Calculated properties

r²SCAN gives Hf3ZrNi4Ga2Sb2 (space group C2) (uniaxial [001] strain of -1.2%) an energy relative to the unstrained cell of 1.907 meV/atom and a uniaxial stress, positive in tension of -2.801 GPa. rVV10 gives C4H9NO2Se (space group P-1) (uniaxial [010] strain of +0.5%) a computed smallest direct gap of 3.714 eV. rVV10 gives C32H34N2O2S2 (space group P-1) (1.5 GPa) (remark: doubtful: the cell isn't fully relaxed) a lowest optical phonon at the zone centre (negative if imaginary) of 42.94 cm⁻¹. MACE-MPA-0 (machine-learned potential) gives NbMnNiAl (space group F-43m) a shear modulus (Hill average) of 59.72 GPa, a Young's modulus (Hill average) of 157.9 GPa, an elastic constant C11 of 198.6 GPa, an elastic constant C12 of 122.1 GPa, an elastic constant C44 of 80.50 GPa and a Poisson's ratio (Hill average) of 0.322. PET-MAD-S 1.6 (machine-learned potential) gives Cd2Zn6S5Te3 (space group P3m1) an elastic constant C44 of 20.21 GPa, a Poisson's ratio (Hill average) of 0.316, a longitudinal speed of sound in a polycrystal of 4.232 km/s, a transverse speed of sound in a polycrystal of 2.197 km/s and an elastic Debye temperature of 253.0 K. PBEsol+DMFT predicts that MnFe8Pt3 (space group Pmmm) (remark: not the ground state) has a largest lasting moment of a d shell in the paramagnet of 3.008 μB and a largest instantaneous moment of a d shell of 3.335 μB. GFN1-xTB (tight binding) predicts that MoSi7C8 (space group P3m1) has a computed band gap of 0.00 eV. LDA gives Hf3FeIr2 (space group P4/mmm) (+2.4% biaxial strain in the (001) plane, other dimensions held) a computed band gap of 0.00 eV. PET-MAD-S 1.6 (machine-learned potential) gives CaCd (space group Fd-3m) a volume of 25.6 Å³/atom. AK13 gives MgCrF5 (space group C2/c) (with the lattice vectors of MnCrF5) a magnetic moment of 0.43 μB/atom. HSE06 predicts that Fe6PtNi2 (space group P-3m1) has a computed band gap of 0.00 eV. Stillinger-Weber (force field) gives Cd3HgS2Te2 (space group Pmm2) a lowest optical phonon at the zone centre (negative if imaginary) of 50.26 cm⁻¹.